DFT results

According to r²SCAN, ZrCo6Ge6 (P6/mmm) (r2SCAN-optimized geometry) has a ballistic conductance per unit area across the (0001) plane of 0.756 ×10¹⁵ S/m², a ballistic conductance per unit area across the (10-10) plane of 0.309 ×10¹⁵ S/m², a ballistic conductance per unit area across the (11-20) plane of 0.314 ×10¹⁵ S/m² and a ballistic conductance per unit area across the (10-11) plane of 0.460 ×10¹⁵ S/m².
According to HSE06, YPdGe (Imm2) (r2SCAN structure, axes a < c < b) has a ballistic conductance per unit area across the (001) plane of 0.216 ×10¹⁵ S/m², a ballistic conductance per unit area across the (100) plane of 0.412 ×10¹⁵ S/m², a ballistic conductance per unit area across the (010) plane of 0.201 ×10¹⁵ S/m², a ballistic conductance per unit area across the (110) plane of 0.406 ×10¹⁵ S/m², a ballistic conductance per unit area across the (101) plane of 0.373 ×10¹⁵ S/m² and a ballistic conductance per unit area across the (011) plane of 0.218 ×10¹⁵ S/m².